PET-OMAD-S+D3(BJ) (machine-learned potential) gives the (010) surface of InAlN2 (Pna21) (10.0 Å film) a surface energy per unit area of 2.26 J m-2. r2SCAN+rVV10+SOC gives C substituting for N (next to 6 Ti) in Ti<sub>2</sub>HfN<sub>3</sub> (P-3m1) (on 1 of 12 sublattice sites) a DOS within ~0.4 eV of E<sub>F</sub> of 0.338 states/eV per atom.